crystal; symmetry; method; remark; highest zone-center phonon frequency [cm-1]
HfZrPtSe6; Cm; rVV10; without LO-TO splitting; 252
MnNi3Co3Pt; P4mm; PET-OMat-S (machine-learned potential); without LO-TO splitting; 264
Cu₂In₃Si₂; C2/m; PET-MAD-S 1.6 (machine-learned potential); without LO-TO splitting; 304
CuAg; P2₁/m; DFT-r2SCAN; without LO-TO splitting; 197
ZrRu₇; Fm3̄m; PET-OMat-S (machine-learned potential); without LO-TO splitting; 229
CsLaSeTe; R3m; DFT-PBEsol; without LO-TO splitting; 151
Mg3Al2S6; R3; PET-OMAD-S (machine-learned potential); without LO-TO splitting; 421
Ag2CoAl3; P4/mmm; DFT-PBEsol; without LO-TO splitting; 359
Ru4Co; Immm; PET-OMat-S (machine-learned potential); without LO-TO splitting; 227
K₂VI₅Br; I4mm; SevenNet-0 (machine-learned potential); "doubtful: it relaxed to a cell whose proportions differ from the given one's by over 8%; without LO-TO splitting"; 225
CuPtNiGa; P4/nmm; DFT-PBEsol; without LO-TO splitting; 243
Ag₂Tl; Cmcm; DFT-HSE06; without LO-TO splitting; 130
Fe₇Sn₇F₃₄; C2/m; MACE-MPA-0 (machine-learned potential); "not the ground state; without LO-TO splitting"; 562
Ti2Nb3Cu5; P4/mmm; PET-OMat-S (machine-learned potential); without LO-TO splitting; 225
MgTi₃Cu₄; R3̄m; SevenNet-0 (machine-learned potential); without LO-TO splitting; 244
RbNbS₃; Amm2; PET-OMAD-S (machine-learned potential); without LO-TO splitting; 406